DFT results

We ran DFT-r2SCAN on AgGe₃₂Si₃₁ [#215] and found that its magnetic moment per atom is 0.00 μB/atom.

When PbS₂ [#140] is calculated with DFT-r2SCAN, the magnetic moment per atom is 0.00 μB/atom.

When LaMg₂ [#189] is calculated with r²SCAN+rVV10, the magnetic moment per atom is 0.00 μB/atom.

We ran DFT-r2SCAN on Ba₂Al₃Si [#25] and found that its magnetic moment per atom is 0.00 μB/atom.

When YCu2Zn9 [I41/amd] is calculated with DFT-r2SCAN, the magnetic moment per atom is 0.00 μB/atom.

We ran r²SCAN+rVV10 on LiGa3As2Se2 [P-4m2] and found that its magnetic moment per atom is 0.00 μB/atom.

When Lu2CoAl4Si2 [I4/mmm] is calculated with DFT-r2SCAN, the magnetic moment per atom is 0.00 μB/atom.

When NaZn2GaSe4 [I-42m] is calculated with r²SCAN+rVV10, the magnetic moment per atom is 0.00 μB/atom.